Within DFT (PBE), Au (Fm-3m, #225) is found to have a density of states within about 0.2 eV of the Fermi energy of 0.293 states/eV per atom and a mean carrier speed at the Fermi energy of 13.21 10⁵ m/s.
The (111) surface of L12 Fe3Ni (Pm-3m) (8.3 Å film) was studied in DFT (PBEsol), where its density of states within about 0.2 eV of the Fermi energy equals 1.214 states/eV per atom, its DOS spin polarization near EF equals -67.47 % and its largest single-site spin moment (m_max) equals 2.767 μ_B.
Within revPBE, the (110) surface of Fe-Co compound FeCo4 (I4/mmm, #139) (6.9 Å thick film) is found to have a density of states within about 0.2 eV of the Fermi energy of 1.075 states/eV per atom, a DOS spin polarization near EF of -74.36 % and a largest single-site spin moment (m_max) of 2.986 μ_B.
The (010) surface of PtPdSi2 (P21/m) (7.1 Å film) was studied in rev-vdW-DF2, where its density of states within about 0.2 eV of the Fermi energy equals 0.365 states/eV per atom.
The (111) surface of L12 MnPt3 (Pm-3m) (4.5 Å film) was studied in DFT (PBE), where its density of states within about 0.2 eV of the Fermi energy equals 1.093 states/eV per atom and its largest single-site spin moment (m_max) equals 3.935 μ_B.
Within DFT-LDA, the (10-10) surface of Nb-Mn compound NbMn (R-3m, #166) (3.4 Å thick film) (remark: doubtful) is found to have a density of states within about 0.2 eV of the Fermi energy of 1.342 states/eV per atom.
Within DFT (PBE), the (100) surface of HfTiSi2 (Pmn21) (7.4 Å film) is found to have a density of states within about 0.2 eV of the Fermi energy of 0.588 states/eV per atom.
the Mg-Pt-Ag compound Mg2PtAg (P4/mmm, #123) was studied in PW91, where its density of states within about 0.2 eV of the Fermi energy equals 0.358 states/eV per atom and its mean carrier speed at the Fermi energy equals 7.788 10⁵ m/s.
Within DFT (PBEsol), the (010) surface of Pt-Au-Ag compound Pt3Au2Ag (Amm2, #38) (8.3 Å thick film) (remark: doubtful) is found to have a density of states within about 0.2 eV of the Fermi energy of 0.689 states/eV per atom.
The (001) surface of tantalum niobium germanide Ta2NbGe6 (C222, #21) (20.4 Å thick film) was studied in DFT (r2SCAN), where its density of states within about 0.2 eV of the Fermi energy equals 0.534 states/eV per atom.
The (010) surface of W3GeSi5 (Cm, #8) (6.8 Å thick film) was studied in DFT (PBEsol), where its density of states within about 0.2 eV of the Fermi energy equals 0.697 states/eV per atom.
The (0001) surface of lithium iron germanide LiFe6Ge4 (R-3m, #166) (6.4 Å thick film) was studied in DFT (PBEsol), where its density of states within about 0.2 eV of the Fermi energy equals 0.739 states/eV per atom, its DOS spin polarization near EF equals -32.81 % and its largest single-site spin moment (m_max) equals 1.950 μ_B.
Within DFT (PBE), the (010) surface of Ni-Ag-Cu compound NiAgCu4 (Cm, #8) (3.7 Å thick film) (remark: doubtful) is found to have a density of states within about 0.2 eV of the Fermi energy of 0.453 states/eV per atom.
The (001) surface of MnP-type PtSi (12.0 Å thick film) was studied in DFT-LDA, where its density of states within about 0.2 eV of the Fermi energy equals 0.302 states/eV per atom.
the Pt-Cu compound PtCu5 (Cmmm, #65) was studied in DFT (PBEsol), where its density of states within about 0.2 eV of the Fermi energy equals 0.320 states/eV per atom.
Within PW91, a (010) film of WMoSi4 (about 8 Å thick ({001} on the underlying tetragonal axes), with As for the outermost Si) (remark: doubtful) is found to have a density of states within about 0.2 eV of the Fermi energy of 0.780 states/eV per atom.